Simulation summary

formula; symmetry; method; average volume per atom [Å³ per atom]
Ge5Si9; Imm2; GGA-PBEsol; 20.9